Compound, Case, Functional, Remark, Thermochemical threshold energy at 0 K [eV]
Cl-loss channel forming Mg(NH2)⁻ in DEA to gaseous MgCl(NH2), -, ωB97M-V//ωB97X-D3(BJ), not checked against measurements, 3.86
gas-phase dissociative electron attachment e⁻ + RhMeCl → RhMe⁻ + Cl, -, CCSD(T)//ωB97X-D3(BJ), not checked against measurements; spin-contaminated, 2.34
the gas-phase dissociative electron attachment e⁻ + Sn(NEtMe) → Sn + NEtMe⁻, -, PBE0-D3(BJ)//ωB97X-D3(BJ), not checked against measurements; an atom's spin-orbit lowering may be too small, 1.92
neutral loss of CO on electron ionization of gaseous Fe(CO)(NO) (products: Fe(NO)⁺ + CO + 2 e⁻), -, ωB97M-V//ωB97X-D3(BJ), not checked against measurements; spin-contaminated, 8.47
ion-pair production in the gas phase (e + SiOBr2 → SiBr2⁺ + O⁻ + e), -, PBE0-D3(BJ)//ωB97X-D3(BJ), not checked against measurements, 13.05
NbF2 + Cl⁻ channel of DEA to gaseous NbF2Cl, -, r2SCAN-D4//ωB97X-D3(BJ), not checked against measurements, 0.86
gas-phase dissociative electron attachment e⁻ + SiMe2(NHtBu) → SiMe2⁻ + NHtBu, -, r2SCAN-D4//ωB97X-D3(BJ), not checked against measurements, 2.62
the gas-phase dissociative ionization e⁻ + GeBr2 → GeBr⁺ + Br + 2 e⁻, -, ωB97M-V//ωB97X-D3(BJ), not checked against measurements, 10.59
gas-phase dissociative electron attachment e⁻ + BMe2(OH2) → BMe(OH2) + CH3⁻, -, B2GP-PLYP-D3(BJ)//ωB97X-D3(BJ), "not checked against measurements; a ligand is only loosely held, with no true bond", 3.23
reaction BCl3(py)(g) + e⁻ → BCl2(py)(g) + Cl⁻(g), py: pyridine, PBE0-D3(BJ)//ωB97X-D3(BJ), not checked against measurements, 0.06
the gas-phase dissociative electron attachment e⁻ + AlBrI2 → AlBrI⁻ + I, -, CCSD(T)//ωB97X-D3(BJ), not checked against measurements, 0.76
the gas-phase dissociative ionization e⁻ + Ga(SiH3)3 → Ga(SiH3)2⁺ + SiH3 + 2 e⁻, -, ωB97M-V//ωB97X-D3(BJ), not checked against measurements, 9.00
the gas-phase dissociative ionization e⁻ + SbF → Sb + F⁺ + 2 e⁻, -, r2SCAN-D4//ωB97X-D3(BJ), not checked against measurements, 21.73
gas-phase dissociative electron attachment e⁻ + C6H5Br → Ph + Br⁻, parent molecule: bromobenzene, ωB97M-V//ωB97X-D3(BJ), not checked against measurements, 0.24
gas-phase dissociative electron attachment e⁻ + SiCl2(NCMe) → SiCl(NCMe)⁻ + Cl, NCMe: acetonitrile, r2SCAN-D4//ωB97X-D3(BJ), not checked against measurements, 2.41
ion-pair production in the gas phase (e + AlCl3(CO) → AlCl2(CO)⁺ + Cl⁻ + e), -, ωB97M-V//ωB97X-D3(BJ), not checked against measurements, 8.51
gas-phase dissociative ionization e⁻ + InMe3(CO) → InMe3 + CO⁺ + 2 e⁻, -, ωB97M-V//ωB97X-D3(BJ), not checked against measurements, 14.38
TiH2Cl + H⁻ channel of DEA to gaseous TiH3Cl, -, PBE0-D3(BJ)//ωB97X-D3(BJ), not checked against measurements, 1.58
gas-phase dissociative ionization e⁻ + RuCpCl → RuCp + Cl⁺ + 2 e⁻, -, ωB97M-V//ωB97X-D3(BJ), not checked against measurements, 17.83
gas-phase ion-pair formation e⁻ + In(tBu)2 → In(tBu)⁻ + tBu⁺ + e⁻, -, B2GP-PLYP-D3(BJ)//ωB97X-D3(BJ), not checked against measurements, 7.13
the gas-phase dissociative electron attachment e⁻ + C2H5I → CH3CHI⁻ + H, parent molecule: iodoethane, PBE0-D3(BJ)//ωB97X-D3(BJ), not checked against measurements, 3.25
the gas-phase dissociative electron attachment e⁻ + Sn(tBu)(NMe2)2 → Sn(tBu)(NMe2) + NMe2⁻, -, r2SCAN-D4//ωB97X-D3(BJ), not checked against measurements, 0.79
the gas-phase dissociative ionization e⁻ + Si(CH2tBu)(OMe)3 → Si(OMe)3 + CH2tBu⁺ (rearranged) + 2 e⁻, -, r2SCAN-D4//ωB97X-D3(BJ), not checked against measurements, 10.13
the gas-phase dissociative ionization e⁻ + SeOF3 → SeOF2⁺ + F + 2 e⁻, -, r2SCAN-D4//ωB97X-D3(BJ), not checked against measurements, 12.92